DFT results

the ligand-exchange equilibrium [Ce(H2O)8]³⁺ + C5HF6O2⁻ ⇄ [Ce(C5HF6O2)(H2O)6]²⁺ + 2 H2O in aqueous medium (ligand, in any protonation state: hexafluoroacetylacetonate) was studied in PBE0-D3(BJ)/SMD//B3LYP-D4 with no outer waters (remark: the same calculation in ωB97M-V/SMD missed its lab check; the method's mean absolute error on like measurements is 10.0 log units), where its log₁₀ K_bind (25 °C) equals 6.2.
the gas-phase ligand exchange Pt(CH2CHCH2)2 + Si2H6 → PtH(CH2CHCH2) + CH2CHCH2SiH2SiH3 was studied in ωB97X-D3(BJ), where its new Pt–H bond length in the first product equals 1.61 Å, its Mayer bond order of the new Pt-H bond in the first product equals 0.93, its q_Hirshfeld(Pt) in product 1 equals 0.15 e, its r(Si–C) for the bond formed in the second product equals 1.89 Å, its Mayer bond order (MBO) of the newly formed Si–C bond in the second product equals 1.04 and its net charge on the second product's reaction-site silicon from Hirshfeld population analysis equals 0.23 e.
Within r²SCAN+rVV10, a RuAl(110)/Pca2_1-Hf0.5Zr0.5O2(001)/RuAl(110) heterostructure under short-circuit boundary conditions (8 cation planes thick, ordered alloy, CsCl-type RuAl strained to fit the film, abrupt single-domain model, polarization counted from cubic fluorite, with 1/2 F added for each outermost cation at its top interface, polarized away from the top interface, planes counted from the interface that the polarization points away from) (remark: not checked against measurements) is found to have an average cation charge from Bader analysis in cation layer 1 of 2.62 e, an average cation charge from Bader analysis in cation layer 2 of 2.67 e, an average cation charge from Bader analysis in cation layer 3 of 2.67 e, an average cation charge from Bader analysis in cation layer 4 of 2.67 e, an average cation charge from Bader analysis in cation layer 5 of 2.67 e and an average cation charge from Bader analysis in cation layer 6 of 2.67 e.
AlN in the flat-layer P6_3/mmc-type hexagonal structure (planarity imposed), with Mg on 8.33% and Ti on 8.33% of cation sites (on a wurtzite-phase (0001) template at -2% epitaxial strain, single quasirandom Al40Mg4Ti4N48 supercell) was studied in r²SCAN (remark: not checked against measurements), where its unit-cell parameter a equals 3.088 Å and its unit-cell edge c equals 4.539 Å.
The etch step *OH + *OH → *O + H2O(g) (H2O forming from OH and a neighbouring OH; once the site has reacted with 2 HBr) on adsorbate-free m-ZrO2(001) (A = 1.07 nm² per surface cell) was studied in ωB97M-V//r²SCAN+rVV10 (remark: not checked against measurements; a higher saddle may lie on the way; the initial surface may have a lower form; the product is barely a minimum; the saddle covers only a later part of the step; the saddle covers only part of the step; the surface is metastable, as it has a lower form), where its backward barrier from the adsorbed product state equals 0.02 eV.
Within PBE0-D3(BJ) on r²SCAN+rVV10 geometries, the reaction Ge-O + HBr → Ge-Br + H-O of one molecule with one Ge-O bond in non-crystalline GeO2 (one bond chosen as representative, 1.74 Å long, coordination 4 O at the attacked Ge and 2 Ge at the leaving O, angle at that O 127°) (remark: a learned potential made the glass; the attacked bond doesn't fully break; a higher saddle may lie on the way) is found to have a computed Eg(Γ) at the transition state of 4.35 eV.
Within r²SCAN-D4//ωB97X-D3(BJ) (ωB97X-V for some structures), an intermediate in the gas-phase oxidative addition of HBr to Mo(CO)5 to give MoHBr(CO)5 (spin multiplicity 1, containing both the breaking and the forming bonds) (remark: not checked against measurements) is found to have an enthalpy change from the free reactants at 298 K of -49.0 kJ mol⁻¹.
An Al atom (in C2H6Al; bonded to 2 C, and to N and Ti of the surface) of the adsorbed product of the step AlMe3 → AlMe2* + Me* on pristine TiN(100) (0.86 nm⁻² coverage) was studied in PBEsol ΔSCF on r²SCAN+rVV10 geometries (remark: not checked against measurements; the program warned about the relaxation's electronic state; the product may have lower forms), where its core-level Al 2p3/2 binding-energy shift (relative to Al bonded to 3 C in gaseous AlMe3, after adding the adsorbate-free surface's work function) equals -3.84 eV.
Within harmonic transition-state theory on r²SCAN+rVV10//rev-vdW-DF2, the elementary step CH3CH2I* → C2H5* + I* over Ru(0001) in the presence of 1.3 adsorbed PhEt molecules per nm² (1.59 nm² cell, PhEt: ethylbenzene) (remark: the same calculation in rev-vdW-DF2 missed its lab check on clean surfaces' barriers; any barrier to entering the layer is left out) is found to have a log10 of the reactive uptake coefficient at 300 °C, excluding site blocking by the layer of 0.0.
Within r²SCAN+rVV10, the reaction Si2H6(g) → Si2H5* + H* (dissociative adsorption) at neighbouring atoms of two dimers in one row (bare Ge and bare Ge) on clean germanium (001) surface with a 2×1 reconstruction (lateral cell area of 2.56 nm²) is found to have a zero-point vibrational contribution to the activation energy out of the adsorbed precursor state of -0.07 eV, a zero-point vibrational contribution to the energy of the activated complex, relative to the separated reactants of -0.05 eV, a zero-point vibrational contribution to ΔE_ads in the pre-reaction state of 0.02 eV and a ΔE_ZPE of the product state, referenced to the separated reactants of 0.01 eV.
The reaction Zr(OCH3)3* + F* + Si(CH3)3(OCH3)(g) → Zr(OCH3)4* + SiF(CH3)3(g) at a top Zr atom (originally bonded to 6 F; already out on the surface, 6.4 Å from its lattice site) on fluorinated m-ZrO2(-111) with 18.0 F/nm² (restructured surface, 1.33 nm² supercell) was studied in r²SCAN+rVV10 (remark: not checked against measurements; includes a rearrangement of the surface; the surface has many rebuilt forms, and lower ones may exist; the surface is metastable, as it has a lower form), where its energy of reaction for ligand uptake equals -0.20 eV.
B on O's site in wurtzite ZnO (P63mc) (charge +3, B relaxed off the site, like an interstitial beside a vacancy, no free-carrier scattering, 1e20 defects/cm³, averaged over directions) was studied in r²SCAN + T-matrix and Boltzmann transport (remark: this method missed its lab check on dopants that give free carriers; the defect's scattering is probably a little low), where its lattice thermal conductivity at 300 K with defect scattering from force-constant changes only equals 18.3 W m⁻¹ K⁻¹.
Interstitial As in ZrSiO4 (I41/amd) (in the lowest form on its migration path) was studied in GGA-PBEsol (remark: a rival form or path lies close; not checked against measurements), where its lowest principal value of the elastic dipole tensor for q = +3, EF = E_VBM (positive = expansive) equals 13.2 eV, its intermediate principal value of the force dipole tensor (elastic dipole, positive for dilation of the crystal) in the +3 charge state, EF at the valence band top equals 22.8 eV and its maximum eigenvalue of the elastic dipole tensor Pij for q = +3 and EF = E_VBM (positive = expansive) equals 28.5 eV.
oxygen vacancy (V_O) in the vicinity of the Al2O3/Al0.25Ga0.75N(0001) interface (1.1 Å into the amorphous Al2O3 from interface 1, the Ga face, (0001), of Al0.25Ga0.75N against Al2O3, total charge 0, reaction: the O vacancy + H2 → 2 H on its cations) was studied in HSE (remark: one path at one site in one model; not checked against measurements), where its forward activation energy equals 0.20 eV, its barrier height for the reverse reaction equals 2.18 eV and its reaction energy equals -1.98 eV.
Within GGA-PBEsol, the band of the antisymmetric Hf-O stretch of O bonded to two Al and Hf (mixed with the skeletal bend at Al bonded to six O; one mode per cell) at the reacting site before the step O-H* + (O)2HfCl2* → (O)3HfCl* + HCl (earlier: HfCl4 binds at O-H and loses Cl as HCl, then the grafted group loses Cl as HCl to another O-H) on hydroxylated α-Al2O3(0001) slab bearing 15.3 bridging OH per square nanometer of surface (A_cell = 1.4 nm²) (remark: not checked against measurements; less sure, as it couples to atoms that were held) is found to have an IR intensity per cell with the field normal to the surface of 4.5 km/mol.
Within rev-vdW-DF2, the SiH2Cl2* → SiHCl2* + H* reaction on PF3-precovered (3.1 PF3/nm²) RuSi(110) of CsCl type with Ru/Si termination (lateral cell area: 0.97 nm²) (remark: not checked against measurements; it may split as it lands) is found to have a ΔE_rxn (species adsorbed separately) of -0.22 eV.